Simulation summary

compound	space group	system	method	remark	enthalpy of formation [eV/atom]	lab value
Cs$_{2}$AgVO$_{4}$ (cesium silver vanadium oxide)	Cmc2$_{1}$	-	r2SCAN+rVV10	doubtful: it includes the strain energy of another functional's geometry	-2.1	-
zinc-blende AlAs	F-43m	-	AM05	doubtful: it includes the strain energy of another functional's geometry	-0.4	formation enthalpy = -27.8 kcal/mol (298 K)
YTiSi	P4/nmm	-	DFT-PBE	-	-0.7	-
BaMg4Y	P-6m2	-	WC	-	-0.1	-
Cd3Hg2S3Se2	R3m	-	DFT-PBEsol	doubtful: it includes the strain energy of another functional's geometry	-0.4	-
Br$_{4}$Cd$_{3}$Cl$_{2}$	P-1	nanosheet, 1 monolayer	r2SCAN+D4	doubtful: it includes the strain energy of another functional's geometry	-1.2	-
SrCaSn$_{2}$O$_{6}$ (strontium calcium tin oxide)	Fm-3m	-	SevenNet-l3i5 (machine-learned potential)	-	-2.1	-
Ca2SnPBr3	P4/mmm	-	SCAN	-	-1.5	-
Ga$_{2}$SeTe	P3m1	-	PBE+D3(BJ)	-	-0.4	-
Cd$_{3}$S$_{3}$Se$_{2}$Zn$_{2}$	R3m	-	r2SCAN+D3(BJ)	doubtful: it includes the strain energy of another functional's geometry	-0.8	-
CdSn$_{5}$O$_{6}$ (cadmium tin oxide)	Pmm2	nanosheet, 1 monolayer	rVV10	-	-1.2	-
AlInN$_{6}$Sc$_{2}$Y$_{2}$	P2/m	-	DFT-PBEsol	-	-1.4	-